Simulation summary

Compound & Space group & Case & Theory & Phonon frequency below which 50% of the heat is carried for a grain size of 100 nm [cm-1] & Phonon frequency below which 90% of the heat is carried for a grain size of 100 nm [cm-1] \\
\hline
La3Au3Sb4 & No. 220 & T = 600 K & r²SCAN+rVV10 & 33 & 68 \\
Ba4SiP4 & P-43n & at 300 K & r²SCAN+rVV10 & 34 & 57 \\
Ca2MgAsP & No. 36 & T = 300 K & r²SCAN & 74 & 180 \\
Li2Mg2Si4O11 & No. 2 & T = 300 K & r²SCAN & 68 & 425 \\